DFT results

DFT (r2SCAN) gives hexagonal ZnYSi (10-13) (No. 194) a work function Φ of 3.65 eV.
DFT (r2SCAN) gives tetragonal Al$_2$OsRe$_2$ (103) (No. 139) a work function Φ of 4.70 eV.